r2SCAN+D3(BJ) predicts that SnTeS4 in P-1 (+1% isotropic strain within the (100) plane) has a V/N of 24 Å³ per atom. WC gives VPd6Au2 in C2/m a density of states N(E) averaged over approximately EF ± 0.2 eV of 0.951 states/eV per atom, a spin polarization near the Fermi level of 43.59 % and a maximum local spin moment of 1.192 Bohr magnetons. MACE-MPA-0 (machine-learned potential) predicts that Cu2ZnCl4 in I-42m has an enthalpy of formation of -0.8 eV/atom. r2SCAN+rVV10 gives Sn3SSe5 in Cm a ρ of 5.580 g/cm³, an average nearest-neighbour interatomic distance of 2.668 Å, a cell length a of 14.05 Å, a unit cell dimension b of 3.803 Å, a c of 9.046 Å and an angle between the a and c axes of the conventional cell of 105.4 deg. MS-B86bl predicts that Ag2Li2TiS4 in Cm (remark: doubtful: it includes the strain energy of another functional's geometry) has an enthalpy of formation of -0.9 eV/atom. LAK predicts that Ba4BiTe2I in I4/mmm has a V/N of 47 Å³ per atom. DFT (r2SCAN) predicts that RhCo6Pd in P-6m2 has a density of states N(E) averaged over approximately EF ± 0.2 eV of 0.750 states/eV per atom, a spin polarization near the Fermi level of -60.38 % and a maximum local spin moment of 1.973 Bohr magnetons. DFT (r2SCAN) gives SrAg2Sn3 in P6/mmm an enthalpy of formation of -0.2 eV/atom. DFT (r2SCAN) predicts that Cs3RbIr2Cl2Br10 in Pmm2 (at 2 GPa) has a V/N of 30 Å³ per atom. PET-OMat-S (machine-learned potential) predicts that RuNi3Cu2 in P3m1 has an incompressibility of 191 GPa. DFT (PBEsol) predicts that NbPd9Au2 in I4/mmm has a computed bandgap of 0.0 eV. r2SCAN+SOC gives Ta2Si in I4/mcm (+0.8% uniaxial strain along [100]) a density of states N(E) averaged over approximately EF ± 0.2 eV of 0.402 states/eV per atom.